Simulation summary

AgGa5Se4S4 [P-42m], holes by HSE06 with spin–orbit coupling -> Seebeck coefficient at 300 K (doping 1e+18 per cm³) 619 μV/K, Seebeck coefficient at 300 K (doping 1e+19 per cm³) 421 μV/K, Seebeck coefficient at 300 K (doping 1e+20 per cm³) 223 μV/K, Seebeck coefficient at 300 K (doping 1e+21 per cm³) 51 μV/K